Relaxed structures from a DFT study of CH3CHCH3 adsorbed on Si/Ti-terminated Ti5Si3(0001)

They can include metastable forms and reference structures, such as a clean host or a free molecule. Learned potentials proposed many of the starting structures, and made any amorphous part.

A slab (C3H7Si36Ti54, net moment 0.7 μB), relaxed in rev-vdW-DF2 with the first 48 atoms held:
100
Lattice="12.894 0 0 -6.447 11.1665 0 0 0 25" pbc="T T F"
Si 6.447 0.807 6
Si 2.525 1.458 6
Si 10.369 1.458 6
Ti 0 1.858 6
Ti 4.838 2.793 6
Ti 8.056 2.793 6
Si 0 4.529 6
Si 3.922 5.18 6
Si 8.972 5.18 6
Ti 6.447 5.58 6
Ti -1.609 6.515 6
Ti 1.609 6.515 6
Si 6.447 8.251 6
Si -2.525 8.902 6
Si 2.525 8.902 6
Ti 0 9.303 6
Ti -4.838 10.237 6
Ti 4.838 10.237 6
Ti 4.298 0 7.276
Ti 8.596 0 7.276
Ti -2.149 3.722 7.276
Ti 2.149 3.722 7.276
Ti -4.298 7.444 7.276
Ti 4.298 7.444 7.276
Ti 1.609 0.929 8.552
Ti 11.285 0.929 8.552
Ti 6.447 1.864 8.552
Si 3.922 2.264 8.552
Si 8.972 2.264 8.552
Si 0 2.915 8.552
Ti 4.838 4.651 8.552
Ti 8.056 4.651 8.552
Ti 0 5.586 8.552
Si -2.525 5.987 8.552
Si 2.525 5.987 8.552
Si 6.447 6.637 8.552
Ti -1.609 8.373 8.552
Ti 1.609 8.373 8.552
Ti 6.447 9.308 8.552
Si -3.922 9.709 8.552
Si 3.922 9.709 8.552
Si 0 10.36 8.552
Ti 4.298 0 9.829
Ti 8.596 0 9.829
Ti -2.149 3.722 9.829
Ti 2.149 3.722 9.829
Ti -4.298 7.444 9.829
Ti 4.298 7.444 9.829
Ti 4.871 2.815 11.03
Ti 8.023 2.812 11.041
Ti 6.445 5.54 11.03
Si 6.446 0.775 11.136
Si 2.57 1.484 11.122
Si 10.329 1.481 11.12
Ti 0.002 1.829 11.082
Si 0.002 4.502 11.082
Si 3.893 5.197 11.107
Si 8.998 5.196 11.136
Ti -1.58 6.531 11.081
Ti 1.582 6.531 11.085
Si 6.446 8.199 11.121
Si -2.547 8.915 11.079
Si 2.549 8.914 11.082
Ti 0.001 9.269 11.081
Ti 4.864 10.25 11.082
Ti -4.862 10.252 11.088
Ti -2.112 3.748 12.535
Ti 2.124 3.759 12.539
Ti 4.254 7.447 12.539
Ti -4.252 7.46 12.532
Ti -2.14 11.119 12.532
Ti 2.145 11.121 12.535
Ti 1.597 0.917 13.473
Ti 11.317 0.91 13.463
Ti 6.47 1.97 13.545
Si 3.901 2.248 13.522
Si 9.016 2.239 13.546
Ti 4.923 4.602 13.482
Ti 7.975 4.577 13.545
Ti 0.005 5.572 13.471
Si 6.451 6.663 13.523
Ti -1.614 8.375 13.464
Ti 1.624 8.376 13.471
Ti 6.452 9.325 13.472
Si 0.007 2.876 13.702
Si -2.499 5.995 13.68
Si 2.512 5.994 13.707
Si -3.951 9.725 13.712
Si 3.959 9.722 13.701
Si 0.005 10.332 13.679
C 6.487 3.697 15.202
H 5.79 1.525 15.409
H 5.522 4.253 15.425
H 8.02 5.387 15.411
C 6.347 2.35 15.949
C 7.582 4.492 15.95
H 7.32 1.954 16.27
H 8.411 3.848 16.272
H 5.704 2.461 16.837
H 7.162 4.994 16.836

A slab (C3H7Si36Ti54, net moment 2.5 μB), relaxed in rev-vdW-DF2 with the first 48 atoms held:
100
Lattice="12.894 0 0 -6.447 11.1665 0 0 0 25" pbc="T T F"
Si 6.447 0.807 6
Si 2.525 1.458 6
Si 10.369 1.458 6
Ti 0 1.858 6
Ti 4.838 2.793 6
Ti 8.056 2.793 6
Si 0 4.529 6
Si 3.922 5.18 6
Si 8.972 5.18 6
Ti 6.447 5.58 6
Ti -1.609 6.515 6
Ti 1.609 6.515 6
Si 6.447 8.251 6
Si -2.525 8.902 6
Si 2.525 8.902 6
Ti 0 9.303 6
Ti -4.838 10.237 6
Ti 4.838 10.237 6
Ti 4.298 0 7.276
Ti 8.596 0 7.276
Ti -2.149 3.722 7.276
Ti 2.149 3.722 7.276
Ti -4.298 7.444 7.276
Ti 4.298 7.444 7.276
Ti 1.609 0.929 8.552
Ti 11.285 0.929 8.552
Ti 6.447 1.864 8.552
Si 3.922 2.264 8.552
Si 8.972 2.264 8.552
Si 0 2.915 8.552
Ti 4.838 4.651 8.552
Ti 8.056 4.651 8.552
Ti 0 5.586 8.552
Si -2.525 5.987 8.552
Si 2.525 5.987 8.552
Si 6.447 6.637 8.552
Ti -1.609 8.373 8.552
Ti 1.609 8.373 8.552
Ti 6.447 9.308 8.552
Si -3.922 9.709 8.552
Si 3.922 9.709 8.552
Si 0 10.36 8.552
Ti 4.298 0 9.829
Ti 8.596 0 9.829
Ti -2.149 3.722 9.829
Ti 2.149 3.722 9.829
Ti -4.298 7.444 9.829
Ti 4.298 7.444 9.829
Si 6.447 0.776 11.083
Si 2.555 1.48 11.096
Si 10.333 1.483 11.103
Ti -0.002 1.824 11.089
Ti 4.86 2.808 11.068
Ti 8.027 2.813 11.062
Si 0.003 4.498 11.086
Si 3.885 5.197 11.096
Si 9.01 5.199 11.113
Ti 6.447 5.541 11.13
Ti -1.575 6.538 11.08
Ti 1.579 6.535 11.079
Si 6.448 8.23 11.085
Si -2.555 8.922 11.089
Si 2.545 8.921 11.077
Ti -0.004 9.275 11.081
Ti -4.858 10.263 11.079
Ti 4.854 10.261 11.082
Ti 4.304 0.009 12.538
Ti -2.125 3.738 12.54
Ti 2.139 3.73 12.543
Ti -4.298 7.456 12.541
Ti 4.283 7.479 12.513
Ti 2.143 11.154 12.534
Ti 6.452 1.897 13.432
Ti 6.447 9.368 13.42
Ti 1.632 0.946 13.478
Ti 11.278 0.942 13.476
Ti 4.855 4.657 13.468
Ti 8.076 4.655 13.512
Ti 0.01 5.58 13.465
Ti -1.628 8.396 13.463
Ti 1.623 8.388 13.457
Si 8.96 2.277 13.617
Si 3.953 2.298 13.665
Si 0.006 2.877 13.693
Si -2.48 6.019 13.662
Si 2.507 6.013 13.665
Si 6.421 6.673 13.659
Si -3.951 9.738 13.682
Si 3.956 9.741 13.694
Si -0.001 10.332 13.678
C 6.215 5.641 15.426
H 7.829 4.068 15.521
H 5.439 4.817 15.466
C 7.493 5.026 16.009
H 8.318 5.754 16.033
H 4.767 7.182 16.025
C 5.704 6.735 16.384
H 6.451 7.539 16.486
H 7.324 4.682 17.044
H 5.533 6.308 17.389
